{"compound": "MgMnFe2N", "space_group": "P4/mmm", "method": "LDA+SOC", "total magnetic moment per atom [μB per atom]": 0.64}